Computed values

compound & space group & system & theory & result \\
\hline
WZ InP & - & Te$_{In}$ center, substituted fraction x = 1/24 & r²SCAN & lattice constant a 4.186 Å; lattice constant c 6.863 Å; mean distance from the doped site to its 4 nearest neighbours 2.773 Å; change in volume per atom 1.139 % \\
RbInSbH & R3m, rhombohedral & - & HSE & lattice constant a 4.607 Å; lattice constant c 20.18 Å; density 4.338 g/cm³; mean distance to the nearest neighbour 2.353 Å; mean distance from Rb to its 3 nearest neighbours 2.916 Å \\